First-principles data

Compound & System & Functional & Remark & Result \\
\hline
amorphous Ga2O3 & O atom (bonded to 3 Ga; 2.33 Å from the defect) at an O vacancy (charge +2; the missing O was bonded to 3 Ga; nearest metals Ga at 2.4 Å, Ga at 2.5 Å, Ga at 2.6 Å, Ga at 3.5 Å and Ga at 3.5 Å) & LAK on r2SCAN geometries & such values missed their lab check; a learned potential made the glass; includes a lasting rearrangement of the glass & C_Q(¹⁷O) 3.47 MHz \\
F-43m InAs containing 5.6×10²⁰ cm⁻³ of Se_As defects (3.12% of As sites) & periodic array of neutral dopants, at the undoped r2SCAN+rVV10 lattice, no spin-orbit coupling & HSE06 on r2SCAN geometries & not checked against measurements & number of free electrons per dopant atom 1; calculated undoped band-gap energy Eg0 0.381 eV \\
initially bare rutile TiO2(110), after replacing 7.8 O per nm² by 2 F each & 1.15 nm² cell & r2SCAN+rVV10 & a rebuilt layer, which a real surface needn't reach; sensitive to the slab's thickness & change in the vacuum level from the unmodified surface, with potentials aligned deep in the slab 1.45 eV \\
amorphous mixed oxide of indium, gallium and zinc in the atomic proportions 1:1:2 & In atom (bonded to 5 O at 2.05 to 2.51 Å), defect-free, quenched sample 1 & HSE06 on r2SCAN geometries & such values missed their lab check, which had only other elements; a learned potential made the glass & ¹¹⁵In nuclear quadrupole coupling constant (C_Q) -348 MHz \\